gaseous NbCl4(SMe), name: tetrachloro(methanethiolato)niobium / ωB97M-V//ωB97X-D3(BJ) / niobium 4d content of the orbital containing the added electron in the relaxed negative ion 70 % / chlorine 3p content of the orbital containing the added electron in the relaxed negative ion 21 % / portion of the geometry-optimised anion's extra-electron orbital falling outside the shells occupied in the free atoms 6 % / RMS orbital radius of the additional electron in the relaxed negative ion 1.7 angstrom
gaseous Nb(NtBu)(NEt2)3, name: (tert-butylimido)tris(diethylamido)niobium (TBTDEN) / ωB97M-V//ωB97X-D3(BJ) / niobium 4d content of the orbital containing the added electron in the relaxed negative ion 76 % / nitrogen 2p content of the orbital containing the added electron in the relaxed negative ion 9 % / RMS orbital radius of the additional electron in the relaxed negative ion 1.7 angstrom
gaseous NbO2(OH), name: hydroxodioxoniobium / ωB97M-V//ωB97X-D3(BJ) / niobium 4d content of the orbital containing the added electron in the relaxed negative ion 47 % / niobium 5s content of the orbital containing the added electron in the relaxed negative ion 34 % / oxygen 2p content of the orbital containing the added electron in the relaxed negative ion 8 % / portion of the geometry-optimised anion's extra-electron orbital falling outside the shells occupied in the free atoms 10 % / RMS orbital radius of the additional electron in the relaxed negative ion 1.7 angstrom
gaseous Nb(O)Me3, name: trimethyloxoniobium / ωB97M-V//ωB97X-D3(BJ) / niobium 4d content of the orbital containing the added electron in the relaxed negative ion 79 % / hydrogen 1s content of the orbital containing the added electron in the relaxed negative ion 7 % / carbon 2p content of the orbital containing the added electron in the relaxed negative ion 5 % / RMS orbital radius of the additional electron in the relaxed negative ion 1.6 angstrom